Simulation summary

InGaZnO$_{4}$ (amorphous, low density, 4.75 g/cm³), O atom (neighbours Zn at 1.89 Å (which has 3 O), Ga at 1.92 Å (4 O), Ga at 2.13 Å (5 O), In at 2.22 Å (5 O); 1.81 Å from the defect) at an O vacancy (charge +2; the missing O was bonded to 1 In, 1 Ga and 2 Zn; nearest metals Zn at 2.0 Å, Ga at 2.1 Å, Zn at 2.1 Å, In at 2.9 Å and Zn at 3.1 Å) by r2SCAN ΔSCF (remark: not checked against measurements; a learned potential made the glass; without the cell's charged background, about 0.2 eV higher per unit of positive charge) → O 1s core-level shift (CLS) from the mean O binding energy in the pristine film 0.83 eV
alpha-quartz silicon(IV) oxide (P3$_{2}$21, no. 154), Si self-interstitial, net magnetization 0 μB (q = +4), 1 μB (q = +3), metastable geometry for q = +3 by DD-r2SCAN (remark: one charge is never the lowest (negative U); an unsure charge correction; the carrier changes its orbital on the way; one vibration describes it poorly; such barriers missed their lab check, and real ones can be far lower) → classical hole trapping barrier from configuration-coordinate potential energy curves, defect charge +3 before capture 0.17 eV
pristine ruthenium (0001) substrate, O atom (bonded to S, and to Ru of the surface; one of 2 alike) of intact adsorbed MeSO3H, surface coverage 0.99 nm⁻² by PBEsol ΔSCF on r2SCAN+rVV10 geometries (remark: not checked against measurements; at best metastable, as a reacted form is lower) → core-level O 1s binding-energy shift (relative to O bonded to S in gaseous MeSO3H, after adding the adsorbate-free surface's work function) -0.65 eV
monoclinic hafnium(IV) oxide (P2$_{1}$/c, no. 14), W dopant on a Hf site, charge +1, spin 1/2, about C1 symmetry, nucleus: Hf with 7 O at 2.03 to 2.24 Å, 3.3 Å from the atom with the most spin by HSE06 → site spin magnetisation (Voronoi-cell integration) 0.001 electrons